Calculated properties

niobium monoboride (I4₁/amd) by r²SCAN -> ΔHf -0.83 eV atom⁻¹